Simulation summary

At the LAK on r2SCAN geometries level, an O atom (bonded to 1 In, 1 Ga and 1 Zn; 3.59 Å from the defect) at interstitial H (charge +1; as a hydroxyl; nearest metals Zn at 2.4 Å, Zn at 2.4 Å, Ga at 2.7 Å, In at 2.9 Å and Zn at 3.4 Å) in InGaZnO4 in a low-density amorphous state at 4.75 g/cm³ (remark: such values missed their lab check; a learned potential made the glass) shows an electric quadrupole coupling constant C_Q of the O-17 nucleus of 3.78 MHz.